Computed values

* cubic Fe3NiO4 (Pm-3m, no. 221): PBE net moment 1.75 μB/atom
* rhombohedral GeC (R-3m, no. 166), (11-20) surface, 6.5 Å slab: HSEsol work function 5.15 eV
* Ge5SiN8 (Pm), C substituting for N (site 2 of 8), 1 in 16: PET-OMat-S+D3(BJ) (machine-learned potential) substitution energy 2.68 eV
* rhombohedral ScInO3 (R32, no. 155): PBE0 calculated band gap 5.26 eV